Calculated properties

At the harmonic transition-state theory on r2SCAN+rVV10//rev-vdW-DF2 level, dissociation of adsorbed Rh(cyclo[CCHCHCHCH])(CO)2 into Rh(CO)2* and cyclo[CCHCHCHCH]* on Rh(211) (remark: the same calculation in rev-vdW-DF2 missed its lab check on barriers; the saddle has no imaginary mode on a rigid slab; the barrier may be too low, as DFT didn't follow the whole path; the slab's lower magnetic state isn't used) shows a log10 of the forward rate constant in s⁻¹ (200 °C) of 4.9, a log10 of the forward rate constant in s⁻¹ (300 °C) of 6.2, a log10 of the forward rate constant in s⁻¹ (400 °C) of 7.2 and a log10 of the backward rate constant in s⁻¹ (300 °C, per site at unit coverages) of 3.3.
At the transition-state theory on optB88-vdW//r2SCAN+rVV10 level, the reaction RuCpEt(CO)2 → Ru(C5H5)Et(CO)* + CO (RuCpEt(CO)2 = dicarbonyl(cyclopentadienyl)(ethyl)ruthenium) on NH2/NH3-terminated AlN(0001), with NH2 on 3/4 and NH3 on 1/4 of the topmost Al atoms (1.00 nm² surface unit cell, gas-phase pressure of 10 Pa) (remark: not checked against measurements; the polar slab has an unscreened field) shows a Arrhenius activation energy of desorption of the gaseous product (250 °C) of 0.16 eV and a log10 of the rate constant of desorption of the gaseous product in s⁻¹ (250 °C) of 12.0.